DFT results

orthorhombic HfNb3Sn2 in Amm2, No. 38 | r2SCAN meta-GGA | softest optical mode frequency at q = 0 (negative if unstable): 84.40 cm^-1
tetragonal Al2Se5 in I4/m, No. 87, +1% equibiaxial strain in (001) | DFT (PBEsol) | softest optical mode frequency at q = 0 (negative if unstable): 98.91 cm^-1 | ⟨ε∞⟩: 9.935 | static refractive index n(0) averaged over directions: 3.152 | birefringence (ne − no): -0.775
cubic Na3TeF in Pm-3m, No. 221, (001) biaxial strain, ε∥ = -2.4%, ε⊥ = 0 | mBEEF | ΔE vs. the undeformed cell: 6.325 meV per atom | ⟨σ∥⟩ (tension positive): -1.958 GPa
rhombohedral Pb2Ge2STe3 in R3m, No. 160, (0001) biaxial strain, ε∥ = +3.6%, ε⊥ = 0 | PET-OMat-S (machine-learned potential) (remark: without LO-TO splitting) | highest Γ-point phonon frequency: 183 cm^-1